{"compound": "Ba₂UCuO₆", "space_group": "Fm3̄m, #225", "method": "optB88-vdW+U", "calculated band gap Eg [eV]": 0.00}
{"compound": "Cu₃InSn₃Bi", "space_group": "Pmm2, #25", "system": "at p = 4.5 GPa", "method": "SCAN+rVV10", "calculated band gap Eg [eV]": 0.00}
{"compound": "PbSrBiSbO6", "space_group": "F-43m", "system": "on the lattice of BaSrBiSbO6", "method": "PBEsol", "calculated band gap Eg [eV]": 1.30}
{"compound": "Sr2CuO2I", "space_group": "R-3m", "system": "-2.4% biaxial strain in the (0001) plane", "method": "WC", "calculated band gap Eg [eV]": 2.47}
{"compound": "Au₂AlInO₄", "space_group": "R3̄m, #166", "method": "HSE06", "calculated band gap Eg [eV]": 1.13}
{"compound": "Pb₂STe", "space_group": "P4/mmm, #123", "method": "HSE06", "calculated band gap Eg [eV]": 0.50}
{"compound": "ScPd₂Sb", "space_group": "P6₃/mmc, #194", "method": "HSE06", "calculated band gap Eg [eV]": 0.00}
{"compound": "FeAlGe", "space_group": "Pnma, #62", "method": "PBEsol+DMFT", "calculated band gap Eg [eV]": 0.00}
{"compound": "1T-SiTe₂", "space_group": "P3̄m1, #164", "system": "[11̄00] axis strained uniaxially by -2.4%", "method": "rVV10", "calculated band gap Eg [eV]": 0.00}
{"compound": "Tl2TeCl4I2", "space_group": "I4/m", "method": "HSE06", "calculated band gap Eg [eV]": 2.60}
{"compound": "La2NiAs", "space_group": "Pnma", "method": "HSE12", "calculated band gap Eg [eV]": 0.00}
{"compound": "SrCd₅Bi₄", "space_group": "P3̄m1, #164", "system": "ε = +1% along [112̄0], all other strain components zero", "method": "r²SCAN", "calculated band gap Eg [eV]": 0.00}